hybrid DFT (HSE06) gives the Zr–Si complex (Zr_Al–Si_Al) in AlN (aluminum nitride) (charge +1, spin 1/2, about C1 symmetry, nucleus: N with 3 Al at 1.86 to 1.88 Å and 1 Zr at 2.20 Å, 2.2 Å from the atom with the most spin) a ¹⁴N principal hyperfine coupling constant (smallest in magnitude) of 0.72 MHz, a ¹⁴N principal hyperfine coupling constant (middle by magnitude) of -3.83 MHz, a largest-magnitude principal value of the ¹⁴N hyperfine tensor of -4.08 MHz and a core spin-polarisation contribution to the ¹⁴N Fermi contact term of -0.63 MHz.
hybrid DFT (HSE06) gives B on Ga's site next to P on N's site in wurtzite GaN (space group P63mc) (charge +1, spin 1/2, about Cs symmetry, nucleus: N with 1 B at 1.58 Å and 3 Ga at 2.00 to 2.09 Å, 2.87 Å from the atom with the most spin) (remark: this charge is never the stable one) a ¹⁴N principal hyperfine coupling constant (smallest in magnitude) of 4.50 MHz, a ¹⁴N principal hyperfine coupling constant (middle by magnitude) of 4.74 MHz, a largest-magnitude principal value of the ¹⁴N hyperfine tensor of 20.2 MHz and a core spin-polarisation contribution to the ¹⁴N Fermi contact term of -5.20 MHz.